Simulation summary

compound  symmetry  case  method  remark  energy released on relaxing charge state -1 from the equilibrium geometry of charge state -2 to its own [eV]  Huang–Rhys S of the final charge state -1 after a vertical transition at the geometry of charge state -2  accepting-mode phonon energy ħΩ for charge state -1, along the -1/-2 configuration coordinate [meV]  energy released on relaxing charge state -2 from the equilibrium geometry of charge state -1 to its own [eV]  Huang–Rhys S of the final charge state -2 after a vertical transition at the geometry of charge state -1  accepting-mode phonon energy ħΩ for charge state -2, along the -1/-2 configuration coordinate [meV]
InGaZnO4 (IGZO)  P2/m, No. 10  complex formed by F at an interstitial site and a Li-on-Zn substitution, ordered cations, spin moment of 1 μB in the -1 charge state and 0 μB in the -2 charge state  DD-r²SCAN  the pair isn't bound at some charges; such values missed their lab check  1.24  39  28  1.61  47  31